Calculations on SnZrMg2N4 (space group P2/m) with PBE0 yield a computed smallest direct gap of 3.437 eV.